Calculated properties

| crystal | space group | method | remark | spin polarisation of the current along its most favourable direction [%] | largest altermagnetic band splitting [eV] | mean altermagnetic band splitting [eV] |
|---|---|---|---|---|---|---|
| vanadium(III) oxyhydroxide (VO(OH)) | Pc, no. 7 | r2SCAN+U | not an altermagnet | 0.00 | 0.00 | 0.000 |